DFT results

unmodified iridium (111), ordered monolayer of the alkyne C10H18 (R-C≡CH → RCC* + ½ H2, R = octyl), areal density 4.49 nm⁻², 2-molecule supercell by rev-vdW-DF2 (remark: this kind of calculation missed its lab check; such tilts were far too large) => average cant angle of the tails, measured from the surface normal 37.5 deg